{"compound": "Mn at the Σ9 symmetric tilt grain boundary with [11̄0] tilt axis and (114) habit plane in fcc Ir", "system": "one solute per 1.25 nm² of boundary area", "method": "r²SCAN", "remark": "not checked against measurements; the parted cell's thin grains changed as it relaxed", "free-surface segregation energy from a substitutional site in bulk Ir (negative if bound) (solute left where the cleavage finds it) [eV]": -0.21}